First-principles data

When a Si dangling bond (backed by two Ge and one O) with Al in place of the Si near the interface of HfO2/SiO2 on Si0.75Ge0.25(001) strained to Si (0.4 Å inside Si₀.₇₅Ge₀.₂₅ from its lower (001) interface with SiO₂ (interface 4)) is calculated with HISS (remark: one site in one model; shallow levels aren't counted), the stable charge state across the Si₀.₇₅Ge₀.₂₅ band gap is 0.00 e.
When a Si dangling bond (backed by two O and one Si) with P in place of the Si near the interface of SiO2 on Si0.75Ge0.25(110) strained to Si (1.4 Å into the a-SiO₂ from interface 1) is calculated with HISS (remark: one site in one model; shallow levels aren't counted), the stable charge state across the Si₀.₇₅Ge₀.₂₅ band gap is 0.00 e.